Computed values

monoclinic CsRbReS$_{4}$ (space group P2$_{1}$/m); r2SCAN+rVV10; electronic density of states N(E$_{F}$) with SO coupling: 0.49 per eV per atom
orthorhombic HfFeGe$_{2}$ (space group Pbam); DFT-r2SCAN; mean atomic volume: 15.5 A^3/atom
La3FeC4 (space group C2/m); DFT-r2SCAN; free-carrier plasma frequency: 1.93 eV; rms electron group velocity at E$_{F}$: 2.55 ×10⁵ m/s; product of electrical resistivity ρ and carrier mean free path λ: 36.9 ×10⁻¹⁶ Ω m²; min. plasma freq.: 1.40 eV; plasma frequency along the direction where it is highest: 2.37 eV; ρλ product along the best axis: 26.7 ×10⁻¹⁶ Ω m²
rhombohedral Sr$_{3}$Gd$_{4}$O$_{9}$ (space group R3); r2SCAN shifted to the HSE06 gap; direct absorption onset at α = 1 μm⁻¹: 4.91 eV; calculated absorption onset energy minus bandgap: 0.16 eV; direct absorption onset at α = 10 μm⁻¹: 5.79 eV; 589 nm absorption coefficient due to k-conserving transitions: 0.00 per μm; photovoltaic efficiency limit of a 0.5 μm film from direct optical transitions: 0.0 %